- AgMgZn4 (P-6): r2SCAN (remark: doubtful: the cell and its end members may not have kept one structure) enthalpy of mixing ΔH_mix from the P-62m end members AgZn5 and AgMg5 -25.14 meV/atom